Calculated properties

According to PBEsol + defect scattering theory, Pd2Al3 in P-3m1, #164 (remark: not checked against measurements) has a dilute-limit defect resistivity per 1 at.% Pd excess, compensated by interstitial Pd (Pd_i) of 11.2 micro-ohm cm and a Δρ_0 per at.% excess Al, Al_Pd antisite-compensated, dilute limit of 7.44 micro-ohm cm.

According to RPBE + defect scattering theory, PdAl in P213 (remark: not checked against measurements) has a Δρ_0 per at.% excess Pd, Pd_Al antisite-compensated, dilute limit of 38.2 micro-ohm cm and a Δρ_0 per at.% excess Al, Al_Pd antisite-compensated, dilute limit of 13.3 micro-ohm cm.

According to PBEsol + defect scattering theory, palladium silicide in P-62m, #189 (remark: not checked against measurements; this defect holds the excess only below a site fraction of about 1e-04 at 400 °C; the crystal distorts easily, so it may depend on the cell; a host atom left its site as it relaxed; may depend on the cell's size; another form has nearly the same energy) has a dilute-limit defect resistivity per 1 at.% Pd excess, compensated by interstitial Pd (Pd_i) of 155 micro-ohm cm.